Within band alignment in G0W0 (on r2SCAN's bands), the (110) surface of MgGa2SnN4 [Pmn21] (against: water) (remark: about 0.6 eV less on a face of like energy) is found to have an E_CBM − E(H⁺/H₂) at pH 7 (G0W0, vacuum energy scale) of 0.32 eV and a G₀W₀ minimum band-edge margin for overall water splitting at neutral pH on the lowest-energy surface of 0.32 eV. Within band alignment in G0W0 (on r2SCAN's bands), the (010) surface of GeSe2 [Fdd2] (against: water) (remark: about 0.4 eV less on a face of like energy) is found to have an E_CBM − E(H⁺/H₂) at pH 7 (G0W0, vacuum energy scale) of 0.08 eV and a lesser of the hydrogen and oxygen evolution margins in neutral water from single-shot GW of 0.08 eV.